Task: estimate the HSE06 result for PoGa2S4 (space group I4/m) (biaxially strained by +2.4% in the (001) plane).
Answer: computed Eg^dir 2.780 eV

Task: estimate the evGW0@PBEsol result for ordered Al2Se1.5S1.5 (space group Cm) (uniaxial strain ∥ [001]: +0.5%).
Answer: computed Eg^dir 2.686 eV

Q: What does HSE06 give for BiLi4K2Sb (space group Pmm2) (uniaxially strained by -2.25% along [001], zero transverse strain)?
A: The computed Eg^dir is 1.184 eV, the strain energy per atom is 0.972 meV atom⁻¹ and the σ_uniaxial (tensile > 0) is -0.496 GPa.

Q: What does HSEsol give for ZnNa2SiSe4 (space group I-42m)?
A: The computed Eg^dir is 2.949 eV.

Q: What does HSE06 give for RhCsSe2 (space group R3m)?
A: The computed Eg^dir is 2.004 eV.

Q: What does GW (G0W0@HSE06) give for HgSnCs2Br6 (space group R-3) (biaxially strained by +1.2% in the (0001) plane)?
A: The computed Eg^dir is 2.354 eV.

Task: estimate the WC result for high-pressure clinoenstatite (magnesium metasilicate) (space group C2/c) (P = 8 GPa).
Answer: computed Eg^dir 5.184 eV
Experimentally, MgSiO3 (enstatite, Pbca) at ambient pressure has a band gap of 8.8 eV (300 K, normal-incidence specular reflectance).

Q: What does mBEEF give for Na2K2OSe (space group P4mm) (biaxially strained by +0.8% in the (100) plane)?
A: The computed Eg^dir is 2.549 eV.

Q: What does LMBJ give for NaCa2CsCl6 (space group R3)?
A: The computed Eg^dir is 7.190 eV.

Q: What does GFN1-xTB (tight binding) give for PbAg2Br4 (space group C2/m) (biaxially strained by +0.75% in the (010) plane) (remark: doubtful: it relaxed to a cell whose proportions differ from the given one's by over 8%)?
A: The computed Eg^dir is 2.790 eV.

Task: estimate the HSE03 result for CdCsP (space group P-6m2).
Answer: computed Eg^dir 0.863 eV

Task: estimate the DD-r²SCANH result for TlInCd2F4Cl2 (space group I4mm) (at 2 GPa).
Answer: computed Eg^dir 4.356 eV